Relaxed structures from a DFT study of Se on O's site in HfZrO4 (P-1)

They can include metastable forms and reference structures, such as a clean host or a free molecule. Learned potentials proposed many of the starting structures, and made any amorphous part.

A periodic cell (Hf12O47SeZr12, charge +3, net moment 1 μB), relaxed in DD-RSH-CAM with forces of up to 0.35 eV/Å left:
72
Lattice="-6.0065 5.1987 -5.2178 -6.0416 -5.2094 -5.2139 -3.3502 0.0228 10.493" pbc="T T T"
O -8.524 -0.771 -7.145
Zr -10.295 0.138 -6.592
Hf -7.421 -2.391 -6.309
Hf -7.426 2.802 -6.295
O -9.11 1.688 -6.033
O -10.929 -1.266 -5.273
O -6.318 -3.878 -5.137
O -6.255 1.257 -5.073
O -11.399 1.26 -5.039
O -8.148 -1.665 -4.463
O -8.153 3.493 -4.42
Hf -9.829 -2.81 -4.087
Hf -4.868 -2.577 -4.145
Hf -4.768 2.344 -4.092
Hf -9.85 2.415 -4.095
Zr -7.009 -0.167 -3.664
Zr -12.05 -0.2 -3.601
O -8.668 0.921 -3.349
O -10.497 -1.338 -2.656
O -5.419 -1.262 -2.696
O -5.294 3.896 -2.725
O -5.571 -3.824 -2.523
O -5.826 1.379 -2.464
O -10.95 1.358 -2.395
O -12.838 -0.936 -1.753
O -7.698 -0.901 -1.792
O -2.549 -0.857 -1.807
O -7.613 4.33 -1.829
Zr -14.655 0.142 -1.521
Zr -9.343 0.243 -1.458
Zr -4.248 0.241 -1.482
Hf -6.464 2.827 -1.052
Hf -6.468 -2.369 -1.043
O -3.085 1.779 -0.801
O -8.136 -3.526 -0.728
O -8.139 1.743 -0.74
O -4.916 -1.264 -0.098
O -10.006 -1.277 -0.031
O -10.38 1.294 0.208
O -5.35 1.281 0.17
Se -13.02 0.137 0.546
O -7.205 -1.711 0.823
O -7.192 3.539 0.822
O -12.377 -1.63 0.907
Hf -8.886 -2.863 1.123
Hf -8.855 2.443 1.138
Zr -0.922 -0.225 1.501
Zr -6.029 -0.209 1.556
Zr -10.724 -0.212 1.662
O -7.753 -4.307 1.948
O -7.735 0.89 1.9
O -2.559 0.939 1.851
O -4.458 -1.325 2.529
O -9.616 3.878 2.533
O -9.454 -1.42 2.621
O -10.127 -3.866 2.754
O -10.001 1.349 2.817
O -4.888 1.354 2.771
O -6.734 -0.884 3.511
Zr -3.312 0.229 3.724
Zr -8.376 0.277 3.816
Hf -5.505 -2.346 4.195
Hf -5.508 2.795 4.156
O -7.24 1.751 4.546
O -7.24 -3.528 4.587
O -9.255 3.885 5.143
O -9.168 -1.22 5.184
O -4.025 -1.238 5.155
O -4.453 1.299 5.371
O -6.348 -1.799 6.145
Zr -5.191 -0.185 6.784
O -6.885 0.908 7.086

A periodic cell (Hf12O47SeZr12, charge +2), relaxed in DD-RSH-CAM with forces of up to 0.19 eV/Å left:
72
Lattice="-6.0065 5.1987 -5.2178 -6.0416 -5.2094 -5.2139 -3.3502 0.0228 10.493" pbc="T T T"
O -8.528 -0.761 -7.115
Zr -10.3 0.151 -6.611
Hf -7.417 -2.393 -6.309
Hf -7.412 2.791 -6.293
O -9.12 1.705 -6.043
O -10.924 -1.261 -5.278
O -6.352 -3.876 -5.12
O -6.255 1.266 -5.076
O -11.392 1.264 -5.034
O -8.143 -1.665 -4.451
O -8.151 3.493 -4.422
Hf -9.827 -2.803 -4.079
Hf -4.872 -2.604 -4.127
Hf -9.851 2.416 -4.098
Zr -6.991 -0.157 -3.668
Zr -12.051 -0.225 -3.611
O -8.666 0.925 -3.356
O -10.488 -1.326 -2.655
O -5.416 -1.259 -2.687
O -5.306 3.906 -2.714
O -5.635 -3.809 -2.486
O -5.812 1.384 -2.464
O -10.959 1.36 -2.382
O -12.884 -1.043 -1.865
O -7.695 -0.896 -1.794
O -2.538 -0.856 -1.786
O -7.63 4.326 -1.844
Zr -14.618 0.115 -1.524
Zr -9.345 0.246 -1.462
Zr -4.243 0.239 -1.479
Hf -6.462 2.837 -1.07
Hf -6.472 -2.363 -1.037
O -3.09 1.788 -0.802
O -8.135 -3.522 -0.72
O -8.123 1.73 -0.747
O -4.919 -1.259 -0.089
O -9.997 -1.275 -0.041
O -10.351 1.303 0.206
O -5.348 1.287 0.179
Se -13.009 0.299 0.496
O -7.214 -1.7 0.834
O -7.212 3.562 0.764
O -12.32 -1.75 0.975
Hf -8.891 -2.872 1.14
Hf -8.85 2.436 1.137
Zr -0.916 -0.22 1.497
Zr -10.793 -0.241 1.619
Zr -6.03 -0.2 1.566
O -7.722 0.911 1.91
O -2.571 0.938 1.851
O -7.733 -4.299 1.951
O -4.459 -1.323 2.531
O -9.615 3.861 2.539
O -9.475 -1.416 2.609
O -10.109 -3.876 2.767
O -10.015 1.33 2.808
O -4.89 1.363 2.788
O -6.737 -0.87 3.506
Zr -3.316 0.24 3.731
Zr -8.409 0.271 3.816
Hf -5.511 -2.328 4.198
Hf -5.544 2.808 4.194
O -7.247 1.724 4.55
O -7.313 -3.406 4.557
O -9.177 -1.219 5.186
O -4.024 -1.237 5.151
O -9.241 3.888 5.15
O -4.441 1.284 5.383
O -6.337 -1.794 6.157
Hf -8.054 2.391 6.406
Zr -5.185 -0.191 6.798
O -6.895 0.863 7.095

A periodic cell (Hf12O47SeZr12, charge +1, net moment 1 μB), relaxed in DD-RSH-CAM with forces of up to 0.28 eV/Å left:
72
Lattice="-6.0065 5.1987 -5.2178 -6.0416 -5.2094 -5.2139 -3.3502 0.0228 10.493" pbc="T T T"
O -8.523 -0.803 -7.092
Zr -10.29 0.171 -6.639
Hf -7.42 -2.406 -6.325
Hf -7.373 2.8 -6.3
O -9.099 1.706 -6.048
O -10.923 -1.26 -5.292
O -6.394 -3.853 -5.107
O -6.236 1.298 -5.079
O -11.379 1.253 -5.04
O -8.137 -1.679 -4.435
O -8.133 3.498 -4.428
Hf -4.894 -2.562 -4.175
Hf -9.822 -2.811 -4.086
Hf -9.846 2.421 -4.115
Zr -6.99 -0.135 -3.68
Zr -12.043 -0.231 -3.614
O -8.665 0.929 -3.371
O -10.471 -1.339 -2.671
O -5.422 -1.254 -2.702
O -5.311 3.869 -2.7
O -5.725 -3.793 -2.456
O -5.803 1.377 -2.468
O -10.96 1.357 -2.419
O -7.684 -0.872 -1.789
O -2.539 -0.878 -1.8
O -7.621 4.324 -1.818
O -12.785 -0.909 -1.731
Zr -9.361 0.243 -1.479
Zr -4.244 0.223 -1.498
Zr -14.522 0.192 -1.439
Hf -6.455 2.819 -1.061
Hf -6.489 -2.369 -1.048
O -8.152 1.74 -0.763
O -3.098 1.776 -0.817
O -8.15 -3.517 -0.742
O -9.94 -1.295 -0.064
O -4.917 -1.265 -0.104
O -10.408 1.251 0.173
O -5.352 1.278 0.167
O -7.185 3.49 0.827
O -7.192 -1.747 0.862
Se -13.155 0.402 0.927
O -12.133 -1.967 0.971
Hf -8.885 -2.904 1.144
Hf -8.893 2.422 1.123
Zr -0.9 -0.211 1.511
Zr -10.82 -0.31 1.572
Zr -6.03 -0.201 1.559
O -2.584 0.909 1.841
O -7.755 -4.38 1.89
O -7.751 0.873 1.859
O -4.463 -1.336 2.523
O -9.469 -1.433 2.603
O -9.59 3.844 2.551
O -10.093 -3.893 2.771
O -10.029 1.312 2.782
O -4.888 1.353 2.774
O -6.708 -0.794 3.501
Zr -3.329 0.212 3.728
Zr -8.423 0.279 3.783
Hf -5.587 -2.362 4.178
Hf -5.528 2.797 4.208
O -7.436 -3.267 4.342
O -7.283 1.778 4.483
O -4.031 -1.285 5.15
O -9.215 -1.171 5.159
O -9.211 3.927 5.15
O -4.411 1.226 5.362
O -6.359 -1.766 6.107
Hf -7.985 2.399 6.393
Zr -5.147 -0.217 6.802
O -6.903 0.814 7.067

A periodic cell (Hf12O47SeZr12), relaxed in DD-RSH-CAM with forces of up to 0.37 eV/Å left:
72
Lattice="-6.0065 5.1987 -5.2178 -6.0416 -5.2094 -5.2139 -3.3502 0.0228 10.493" pbc="T T T"
O -8.498 -0.833 -7.039
Zr -10.264 0.166 -6.648
Hf -7.402 -2.406 -6.326
Hf -7.352 2.823 -6.288
O -9.079 1.705 -6.029
O -10.923 -1.275 -5.282
O -6.376 -3.841 -5.103
O -6.223 1.322 -5.068
O -11.374 1.256 -5.036
O -8.123 -1.697 -4.411
O -8.117 3.512 -4.424
Hf -9.808 -2.817 -4.087
Hf -9.831 2.421 -4.121
Zr -6.976 -0.139 -3.678
Zr -12.038 -0.23 -3.627
O -8.653 0.928 -3.369
O -10.466 -1.34 -2.674
O -5.407 -1.278 -2.715
O -5.384 3.769 -2.64
O -5.808 1.325 -2.453
O -5.818 -3.817 -2.418
O -10.953 1.355 -2.432
O -7.675 -0.867 -1.783
O -2.545 -0.898 -1.821
O -7.64 4.318 -1.787
O -12.74 -0.85 -1.686
Zr -9.366 0.243 -1.478
Zr -4.239 0.217 -1.503
Zr -14.459 0.263 -1.397
Hf -6.495 -2.381 -1.052
Hf -6.457 2.8 -1.045
O -8.168 1.735 -0.762
O -3.084 1.756 -0.808
O -8.17 -3.503 -0.738
O -9.934 -1.292 -0.069
O -4.914 -1.268 -0.111
O -10.437 1.245 0.162
O -5.346 1.272 0.165
O -7.182 -1.758 0.878
O -7.181 3.468 0.855
O -12.101 -1.99 0.958
Hf -8.916 2.422 1.12
Hf -8.88 -2.898 1.159
Se -13.181 0.436 1.217
Zr -0.859 -0.193 1.548
Zr -10.859 -0.323 1.561
Zr -6.035 -0.196 1.555
O -7.761 0.874 1.838
O -2.582 0.896 1.845
O -7.768 -4.416 1.857
O -4.472 -1.339 2.514
O -9.473 -1.418 2.589
O -9.586 3.847 2.555
O -10.083 -3.891 2.775
O -10.031 1.325 2.781
O -4.884 1.36 2.766
O -6.685 -0.729 3.494
Zr -3.329 0.205 3.729
Zr -8.429 0.293 3.764
O -7.495 -3.165 4.202
Hf -5.633 -2.362 4.152
Hf -5.521 2.799 4.207
O -7.295 1.811 4.463
O -4.03 -1.291 5.15
O -9.231 -1.136 5.137
O -9.178 3.959 5.167
O -4.407 1.222 5.364
O -6.366 -1.719 6.056
Hf -8.218 -2.513 6.268
Hf -7.971 2.413 6.396
Zr -5.127 -0.215 6.799
O -6.89 0.83 7.071

A periodic cell (Hf12O47SeZr12, charge -1, net moment 1 μB), relaxed in DD-RSH-CAM with forces of up to 0.39 eV/Å left:
72
Lattice="-6.0065 5.1987 -5.2178 -6.0416 -5.2094 -5.2139 -3.3502 0.0228 10.493" pbc="T T T"
O -8.595 -0.972 -7.141
Zr -10.243 0.209 -6.714
Hf -7.433 -2.422 -6.36
Hf -7.376 2.756 -6.274
O -8.893 1.485 -5.665
O -10.96 -1.291 -5.282
O -6.357 -3.93 -5.145
O -11.402 1.3 -5.078
O -6.184 1.292 -5.012
O -8.159 -1.669 -4.438
O -8.128 3.523 -4.431
Hf -4.946 -2.655 -4.268
Hf -9.831 -2.815 -4.084
Hf -9.815 2.362 -4.074
Zr -12.049 -0.219 -3.665
Zr -7.001 -0.151 -3.686
O -8.589 0.991 -3.195
O -5.434 -1.269 -2.771
O -10.496 -1.331 -2.691
O -5.37 3.845 -2.71
O -5.85 -3.841 -2.552
O -10.957 1.342 -2.432
O -5.801 1.355 -2.435
O -12.824 -0.928 -1.804
O -7.706 -0.933 -1.823
O -2.522 -0.823 -1.768
O -7.675 4.275 -1.815
Zr -14.535 0.195 -1.481
Zr -4.233 0.24 -1.493
Zr -9.352 0.223 -1.436
Hf -6.479 -2.402 -1.105
Hf -6.46 2.822 -1.046
O -8.162 -3.554 -0.754
O -8.104 1.672 -0.676
O -3.064 1.726 -0.73
O -10.022 -1.357 -0.099
O -4.897 -1.303 -0.139
O -10.369 1.176 0.155
O -5.331 1.263 0.153
O -7.25 -1.694 0.723
O -12.379 -1.641 0.775
O -7.236 3.534 0.817
Hf -8.91 -2.868 1.105
Hf -8.882 2.36 1.178
Zr -6.014 -0.258 1.489
Zr -0.902 -0.221 1.528
Zr -11.048 -0.344 1.557
O -7.719 -4.292 1.899
O -7.598 0.928 1.89
O -2.595 0.908 1.87
Se -12.22 1.846 2.174
O -9.558 -1.399 2.508
O -4.456 -1.327 2.532
O -9.587 3.871 2.532
O -10.064 -3.87 2.76
O -4.893 1.342 2.778
O -9.764 1.302 2.894
O -6.823 -1.053 3.227
Zr -3.352 0.193 3.733
Zr -8.332 0.207 3.796
Hf -5.641 -2.367 4.187
Hf -5.562 2.821 4.153
O -7.331 -3.515 4.542
O -7.203 1.677 4.546
O -9.29 -1.216 5.075
O -4.091 -1.345 5.165
O -9.139 3.953 5.157
O -4.442 1.227 5.385
O -6.656 -1.216 5.717
Hf -8.026 2.422 6.401
Zr -5.209 -0.239 6.782
O -6.79 1.041 7.202

A periodic cell (Hf12O47SeZr12, charge -2), relaxed in DD-RSH-CAM:
72
Lattice="-6.0065 5.1987 -5.2178 -6.0416 -5.2094 -5.2139 -3.3502 0.0228 10.493" pbc="T T T"
O -8.626 -0.948 -7.152
Zr -10.272 0.229 -6.79
Hf -7.43 -2.406 -6.368
Hf -7.369 2.77 -6.26
O -8.924 1.503 -5.696
O -10.961 -1.264 -5.294
O -6.433 -3.92 -5.188
O -11.395 1.304 -5.074
O -6.192 1.263 -5.013
O -8.165 -1.667 -4.443
O -8.1 3.512 -4.412
Hf -4.926 -2.752 -4.253
Hf -9.823 -2.816 -4.09
Hf -9.793 2.363 -4.075
Zr -12.045 -0.21 -3.667
Zr -6.98 -0.183 -3.682
O -8.588 0.969 -3.213
O -5.429 -1.29 -2.763
O -10.496 -1.335 -2.7
O -5.366 3.795 -2.673
O -5.926 -3.82 -2.486
O -10.95 1.345 -2.437
O -5.812 1.332 -2.434
O -12.798 -0.905 -1.773
O -7.71 -0.93 -1.813
O -7.654 4.288 -1.795
O -2.509 -0.8 -1.742
Zr -4.234 0.24 -1.493
Zr -14.52 0.199 -1.445
Zr -9.36 0.224 -1.442
Hf -6.48 -2.384 -1.081
Hf -6.455 2.817 -1.039
O -3.092 1.76 -0.756
O -8.173 -3.535 -0.741
O -8.117 1.68 -0.684
O -10.032 -1.35 -0.108
O -4.893 -1.29 -0.121
O -10.385 1.188 0.146
O -5.336 1.268 0.156
O -7.256 -1.691 0.747
O -12.359 -1.735 0.78
O -7.222 3.518 0.838
Hf -8.929 -2.865 1.117
Hf -8.888 2.363 1.182
Zr -11.117 -0.329 1.538
Zr -6.013 -0.249 1.501
Zr -0.816 -0.199 1.523
O -7.726 -4.3 1.893
O -7.61 0.92 1.876
O -2.584 0.916 1.86
Se -12.183 1.893 2.165
O -9.592 -1.381 2.505
O -4.447 -1.328 2.539
O -9.563 3.887 2.544
O -10.064 -3.858 2.752
O -4.893 1.337 2.769
O -9.757 1.32 2.898
O -6.812 -1.027 3.233
Zr -3.325 0.199 3.717
Zr -8.355 0.188 3.795
Hf -5.633 -2.347 4.187
Hf -5.563 2.803 4.151
O -7.346 -3.447 4.477
O -7.214 1.659 4.53
O -9.282 -1.242 5.085
O -4.06 -1.341 5.17
O -9.118 3.911 5.155
O -4.44 1.219 5.377
O -6.623 -1.228 5.72
Hf -8.029 2.395 6.397
Zr -5.195 -0.249 6.79
O -6.803 1.006 7.197

A periodic cell (Hf12O47SeZr12, charge +6), relaxed in r2SCAN with forces of up to 0.20 eV/Å left:
72
Lattice="-6.0065 5.1987 -5.2178 -6.0416 -5.2094 -5.2139 -3.3502 0.0228 10.493" pbc="T T T"
O -8.605 -0.777 -7.181
Zr -10.378 -0.004 -6.582
Hf -7.51 -2.387 -6.392
O -9.055 1.75 -6.141
Hf -7.043 2.862 -6.03
O -10.972 -1.352 -5.251
O -6.424 -3.932 -5.193
O -6.191 1.276 -5.153
O -11.342 1.258 -5.085
O -8.19 -1.706 -4.518
O -8.098 3.524 -4.478
Hf -5.055 -2.757 -4.323
Hf -9.847 -2.851 -4.094
Hf -9.865 2.435 -4.1
Zr -7.008 -0.213 -3.712
Zr -12.048 -0.227 -3.632
O -8.646 0.929 -3.467
O -10.456 -1.366 -2.703
O -5.341 -1.396 -2.746
O -5.645 -3.94 -2.588
O -5.275 3.806 -2.639
O -5.822 1.321 -2.515
O -10.932 1.358 -2.471
O -2.619 -1.236 -1.91
O -12.772 -0.906 -1.76
O -7.642 -0.923 -1.846
O -7.645 4.271 -1.815
Zr -14.453 0.237 -1.47
Zr -9.348 0.187 -1.524
Zr -4.367 0.231 -1.499
Hf -6.469 -2.408 -1.07
Hf -6.497 2.767 -1.066
O -8.175 1.708 -0.755
O -3.104 1.68 -0.832
O -8.094 -3.559 -0.725
O -9.959 -1.336 -0.116
O -4.897 -1.287 -0.11
O -10.474 1.217 0.108
O -5.425 1.255 0.137
O -12.306 -1.684 0.842
O -7.22 -1.675 0.778
O -7.248 3.519 0.801
Hf -8.86 -2.819 1.097
Hf -8.906 2.477 1.054
Zr -10.974 -0.344 1.442
Zr -6.034 -0.214 1.536
Zr -0.892 -0.205 1.599
O -2.571 0.937 1.862
O -7.677 -4.207 1.966
O -7.997 0.889 1.957
O -9.576 -1.328 2.535
O -4.471 -1.347 2.501
O -10.725 1.716 2.553
Se -12.339 2.449 2.608
O -10.088 -3.839 2.734
O -4.958 1.33 2.733
O -9.523 3.9 2.661
O -6.731 -0.971 3.541
Zr -3.34 0.222 3.706
Zr -8.3 0.15 3.823
Hf -5.533 2.813 4.123
Hf -5.523 -2.492 4.186
O -7.211 1.711 4.542
O -7.215 -3.614 4.778
O -9.242 -1.274 5.11
O -4.05 -1.29 5.147
O -4.411 1.294 5.331
O -8.98 3.994 5.309
O -6.277 -1.788 6.206
Hf -7.9 2.378 6.431
Zr -5.006 -0.074 6.741
O -6.789 0.836 7.126
